DFT results

crystal; symmetry; theory; work function [eV]
TbReCo (111); Cmcm; r2SCAN; 3.1